Computed values

1. wurtzite aluminium nitride (No. 186), Re<sub>Al</sub> defect, charge +3, spin 1/2, about Cs symmetry, nucleus: Al with 4 N at 1.85 to 2.01 Å, 3.22 Å from the atom with the most spin, mean of 2 alike: r²SCAN on HSE06 geometries aluminum-27 nuclear quadrupole coupling eQV_zz/h 11.5 MHz, atomic spin population (Voronoi partitioning) 0.005 electrons
2. Rh(111) (clean surface), ordered monolayer of the phosphonic acid C6H2F5O3P (R-PO(OH)2 → RPO3H* + ½ H2, R = pentafluorophenyl), packing density 3.22 molecules/nm², 2 per supercell: rev-vdW-DF2 (remark: this kind of calculation missed its lab check; such changes were mostly too negative) work function change upon coating -0.46 eV
3. hydroxylated α-phase Al<sub>2</sub>O<sub>3</sub>(0001) at 15.3 bridging OH per nm², reaction O-H* + Ti(C5Me5)(OMe)3 → O-Ti(C5Me5)(OMe)2* + MeOH (first ligand exchange), simulation cell of area 1.37 nm²: r²SCAN+rVV10 (remark: other bonds change too) newly formed Ti–O bond distance in the final state 1.79 Å
4. bare, unpassivated (110) GaAs, surface Ga atom (bonded to 2 As, and to F and N of the adsorbate; 0.2 Å below the adsorbate-free surface's top heavy atom) beside reacted NF3 (split into FN (on As and Ga) and 2 × F (on Ga)), at a coverage of 0.74/nm²: PBEsol ΔSCF on r²SCAN+rVV10 geometries (remark: its lab check passed, but had no case like this; other products may be lower) Ga 2p3/2 core-level shift with respect to the substrate line -0.09 eV
5. polar orthorhombic HfO<sub>2</sub> (space group Pca2_1) with 3.12% of the cations replaced by Mg and 6.25% by Ta, σ = 0, single SQS configuration, Hf<sub>29</sub>Ta<sub>2</sub>MgO<sub>64</sub>: r²SCAN+rVV10 orientationally averaged static dielectric constant, clamped cell 21.4, static k value along the long a-axis at fixed strain 19.1, ε<sub>22</sub>^S (static) 23.4, ε<sub>cc</sub>(0) at fixed strain, c being the polar axis 21.8
6. fluorinated monoclinic HfO2(-111), with 18.3 F per nm², Cl atom (bonded to Zr; one of 3 alike) of intact adsorbed ZrCl4, coverage 0.76 per nm²: PBEsol ΔSCF on r²SCAN+rVV10 geometries (remark: not checked against measurements; the surface is metastable, as it has a lower form; partly dissociated, with a bond stretched by over 18%) Cl 2p3/2 binding energy minus that of Cl bonded to Zr in gaseous ZrCl<sub>4</sub> -1.34 eV
7. pentatungsten trisilicide (No. 140), W<sub>5</sub>Si<sub>3</sub>-type, uniaxial tension along [100], other stress components relaxed: DFT-PBEsol true tensile stress at 15% strain 24.7 GPa, true tensile stress at 17.5% strain 25.2 GPa, true tensile stress at 20% strain 25.1 GPa, true tensile stress at 22.5% strain 24.9 GPa, true tensile stress at 25% strain 24.9 GPa, true tensile stress at 27.5% strain 24.5 GPa
8. O/Mo(110) (2×1), 0.5 ML in threefold hollow sites, band of the in-plane vibration of H bonded to three Mo (mixed with the up-and-down vibration of H bonded to three Mo; the higher in wavenumber of 2 such; one mode per cell) at the reacting site after the step NH3 → NH2* + H* (NH3 dissociates at a bond to H), simulation cell of 1.1 nm²: r²SCAN+rVV10 (remark: not checked against measurements; the product may have lower forms) surface-normal component of the infrared intensity per cell 1.1 km/mol